First-principles data

HfO₂ (amorphous, 6.7 surface F per nm²), bis(ethylcyclopentadienyl)ruthenium adsorbed, slab cell with a surface area of 1.19 nm² by rev-vdW-DF2//r2SCAN+rVV10 (remark: not checked against measurements; crowded by its periodic images; one patch of a glass that a learned potential made; the slab has a lower form) -> adsorption energy for molecular (undissociated) adsorption, negative if favorable -1.12 eV
clean (0001) facet of Ru, bis(ethylcyclopentadienyl)ruthenium adsorbed on a full inhibitor layer of (dimethylamino)dimethyl(3,3,3-trifluoropropyl)silane (bound by SiMe2(C2H4CF3)(NMe2) → SiC7H15NF3* + ½ H2; 1.9 per nm²), less one molecule per cell,, slab cell with a surface area of 1.57 nm² by r2SCAN+rVV10 (remark: not checked against measurements) -> adsorption energy for molecular (undissociated) adsorption, negative if favorable -1.74 eV
clean (110) facet of Mo, MoF6 adsorbed on a full inhibitor layer of butanal (bound by butanal → C4H7O* + ½ H2; 5.9 per nm²), slab cell with a surface area of 1.54 nm² by rev-vdW-DF2//r2SCAN+rVV10 (remark: not checked against measurements; the adsorbed precursor is ionized, so this holds only at about one per cell) -> adsorption energy for molecular (undissociated) adsorption, negative if favorable -1.34 eV
bare TiC(100), tetrakis(ethylmethylamido)hafnium adsorbed, 1.21 nm² cell by optB88-vdW//r2SCAN+rVV10 (remark: not checked against measurements; crowded by its periodic images) -> adsorption energy for molecular (undissociated) adsorption, negative if favorable -2.39 eV
clean (111) facet of Pt, MoCl5 adsorbed on a full inhibitor layer of pyridine (bound by pyridine → C5H4N* + ½ H2; 4.2 per nm²), less one molecule per cell,, slab cell with a surface area of 1.67 nm² by rev-vdW-DF2//r2SCAN+rVV10 (remark: not checked against measurements; the inhibitors move aside, over an unknown barrier) -> adsorption energy for molecular (undissociated) adsorption, negative if favorable -1.60 eV
β-Si3N4(0001) with 6.0 Si-H and 6.0 NH per nm², MoF6 adsorbed, 1.50 nm² cell by r2SCAN+rVV10 (remark: not checked against measurements; includes a rearrangement of the surface; the adsorbed molecule has a nearly broken bond) -> adsorption energy for molecular (undissociated) adsorption, negative if favorable -1.89 eV
bare Cu(111), H2O adsorbed on a full inhibitor layer of butyl(dimethylamino)dimethylsilane (bound by SiMe2(nBu)(NMe2) → SiC8H20N* + ½ H2; 1.3 per nm²), 1.48 nm² cell by RPBE//r2SCAN+rVV10 (remark: r2SCAN+rVV10 missed its lab check on layers' densities and losses) -> adsorption energy for molecular (undissociated) adsorption, negative if favorable -0.07 eV
bare TaN(100), cubic phase, distorted, dichlorobis(cyclopentadienyl)hafnium adsorbed, slab cell with a surface area of 1.54 nm² by optB88-vdW//r2SCAN+rVV10 (remark: not checked against measurements; a structure isn't fully relaxed; its electronic state is in doubt; the ideal slab's distortion is peculiar to this cell) -> adsorption energy for molecular (undissociated) adsorption, negative if favorable -2.44 eV
non-crystalline SiO₂ with 4.1 surface OH groups per square nanometer, trihydrido(trimethylamine)aluminium adsorbed, slab cell with a surface area of 1.45 nm² by rev-vdW-DF2//r2SCAN+rVV10 (remark: not checked against measurements; one patch of a glass that a learned potential made; the slab has a lower form) -> adsorption energy for molecular (undissociated) adsorption, negative if favorable -1.14 eV
non-crystalline Al₂O₃ with 7.2 surface OH groups per square nanometer, MoCl5 adsorbed on a full inhibitor layer of 2,2,6,6-tetramethyl-3,5-heptanedione (enol) (bound by Hthd + OH* → C11H19O2* + H2O; 1.8 per nm²), less one molecule per cell,, slab cell with a surface area of 1.11 nm² by rev-vdW-DF2//r2SCAN+rVV10 (remark: not checked against measurements; energies may be too low, as the slab itself rearranged; one patch of a glass that a learned potential made; the slab has a lower form) -> adsorption energy for molecular (undissociated) adsorption, negative if favorable -1.85 eV
bare W(110), tetrakis(dimethylamido)hafnium adsorbed on a full inhibitor layer of aniline (bound by aniline → C6H6N* + ½ H2; 2.7 per nm²), 1.48 nm² cell by rev-vdW-DF2//r2SCAN+rVV10 (remark: not checked against measurements) -> adsorption energy for molecular (undissociated) adsorption, negative if favorable -0.82 eV
Cu₂O(100) model of the Cu native oxide, with 5.6 bridging OH sites per nm², HfCl4 adsorbed on a full inhibitor layer of acetic acid (bound by AcOH + OH* → C2H3O2* + H2O; 5.6 per nm²), slab cell with a surface area of 1.43 nm² by optB88-vdW//r2SCAN+rVV10 (remark: not checked against measurements) -> adsorption energy for molecular (undissociated) adsorption, negative if favorable -1.64 eV
bare TiN(100), tricarbonyl(trimethylenemethane)ruthenium adsorbed on a full inhibitor layer of p-toluidine (bound by toluidine → C7H8N* + ½ H2; 5.6 per nm²), less one molecule per cell,, 1.78 nm² cell by r2SCAN+rVV10 (remark: not checked against measurements; its electronic state is in doubt) -> adsorption energy for molecular (undissociated) adsorption, negative if favorable -0.50 eV
non-crystalline InGaZnO₄ with 6.9 surface OH groups per square nanometer, tetrakis(ethylmethylamido)hafnium adsorbed, slab cell with a surface area of 2.33 nm² by optB88-vdW//r2SCAN+rVV10 (remark: not checked against measurements; includes a rearrangement of the surface; one patch of a glass that a learned potential made; the adsorbed molecule has a nearly broken bond; the slab has a lower form) -> adsorption energy for molecular (undissociated) adsorption, negative if favorable -2.73 eV
hydroxylated ZrO₂(-111) in the monoclinic phase, with 4.5 bridging OH/nm², tetrakis(dimethylamido)zirconium adsorbed on a full inhibitor layer of aniline (bound by aniline + OH* → C6H6N* + H2O; 2.3 per nm²), less one molecule per cell,, slab cell with a surface area of 1.33 nm² by r2SCAN+rVV10 (remark: not checked against measurements) -> adsorption energy for molecular (undissociated) adsorption, negative if favorable -2.15 eV
clean (0001) facet of Co, bis(ethylcyclopentadienyl)ruthenium adsorbed on a full inhibitor layer of butylphosphonic acid (bound by BuPO3H2 → PC4H10O3* + ½ H2; 5.4 per nm²), slab cell with a surface area of 1.47 nm² by optB88-vdW//r2SCAN+rVV10 (remark: not checked against measurements) -> adsorption energy for molecular (undissociated) adsorption, negative if favorable -0.67 eV